We ran PET-OMat-S (machine-learned potential) on orthorhombic Al5PAs2Sb2 in No. 44 and found that its bulk elastic modulus is 61 GPa. When K2MgI4 in I4/mmm is calculated with PBEsol, the bulk elastic modulus is 15 GPa.